{"formula": "GeSnO₄", "sg": "P4̄m2, No. 115", "case": "cell parameters taken from HfSnO₄", "xc": "DFT-PBE", "remark": "doubtful", "lowest optical-branch frequency at the BZ center (negative for an imaginary mode) [cm⁻¹]": -58.77}
{"formula": "CoNiGe4", "sg": "R-3m", "case": "+0.5% uniaxial strain along [0001]", "xc": "DFT-PBEsol", "lattice parameter a [Å]": 3.965, "lattice parameter c [Å]": 19.58, "density ρ [g/cm3]": 7.624, "average nearest-neighbor distance [Å]": 2.420, "shortest bond length from Ni to its first coordination sphere [Å]": 2.443, "maximum first-shell Ni–neighbour separation r_max [Å]": 2.474}
{"formula": "Si₂CN₄", "sg": "Aea2, No. 41", "case": "(001)-plane biaxial strain: +3.6%", "xc": "DFT-PBE", "strain energy per atom [meV/atom]": 43.36, "half-trace of the in-plane stress tensor (compression negative) [GPa]": 13.76}
{"formula": "Na₂FeF₅ (sodium iron fluoride)", "sg": "C2/c, No. 15", "xc": "PBE+U", "magnetization M [μB/atom]": 0.0}
{"formula": "intermetallic In₂Cu", "sg": "Fm3̄m, No. 225", "case": "uniaxially strained by -0.8% along [001]", "xc": "DFT-PBEsol", "density ρ [g/cm3]": 7.968, "average nearest-neighbor distance [Å]": 2.707, "shortest bond length from In to its first coordination sphere [Å]": 2.707, "maximum first-shell In–neighbour separation r_max [Å]": 2.707, "mean lateral strain ε_lat [%]": 0.190}
{"formula": "Sc₃InN₄ (scandium indium nitride)", "sg": "R3̄m, No. 166", "case": "(0001)-plane biaxial strain: -3%", "xc": "DFT-PBEsol", "lattice parameter a [Å]": 3.111, "lattice parameter c [Å]": 31.58, "density ρ [g/cm3]": 5.755, "average nearest-neighbor distance [Å]": 2.213, "shortest bond length from In to its first coordination sphere [Å]": 2.274, "maximum first-shell In–neighbour separation r_max [Å]": 2.274}
{"formula": "B₂NP", "sg": "P6̄m2, No. 187", "xc": "PBE+D3(BJ)", "cell volume per atom [Å³ per atom]": 12}
{"formula": "HfTi₃O₈ (hafnium titanium oxide)", "sg": "C2/m, No. 12", "case": "(001)-plane biaxial strain: +1.2%", "xc": "DFT-PBEsol", "cell volume per atom [Å³ per atom]": 11}
{"formula": "InLu₃O₆ (indium lutetium oxide)", "sg": "Pm, No. 6", "xc": "SevenNet-0 (machine-learned potential)", "bulk modulus B_0 [GPa]": 145}
{"formula": "HfZrSe4", "sg": "P-4m2", "xc": "DFT-PBE", "calculated bandgap energy [eV]": 0.3}
{"formula": "CoPdSi₂ (cobalt palladium silicide)", "sg": "P2₁, No. 4", "case": "uniaxially strained by -2.4% along [100]", "xc": "DFT (LDA)", "electronic density of states near the Fermi level (within about 0.2 eV) [states/eV per atom]": 0.406, "strain energy per atom [meV/atom]": 3.823, "σ_uniaxial (tensile > 0) [GPa]": -4.387}
{"formula": "Ca2TiSnO6", "sg": "P4/mmm", "case": "on the lattice of Sr2TiSnO6", "xc": "PBEsol+U", "calculated smallest direct gap [eV]": 2.763}